First-principles data

When Al₃GaSb₂As₂ (space group Cmm2, #35) (+3.6% (001) biaxial strain) is calculated with DFT (LDA) (remark: doubtful: the gap is so narrow that the bands may be inverted), the effective mass of electrons is 0.11 m_0.